Computed values

Within HSE06 hybrid DFT, a nitrogen atom occupying a selenium lattice site in cadmoselite (CdSe) is found to have a d_NN(N–Se) at q = +2 of 1.85 Å, an off-center displacement of N (charge state +2) of 1.35 Å, a d_NN(N–Cd) at q = 0 of 2.17 Å and an off-center displacement of N (charge state 0) of 0.46 Å.
A nitrogen interstitial defect in zinc-blende ZnSe was studied in HSE06 hybrid DFT, where its d_NN(N–Se) at q = +1 equals 1.72 Å, its d_NN(N–Se) at q = 0 equals 1.83 Å and its d_NN(N–Zn) at q = -1 equals 1.87 Å.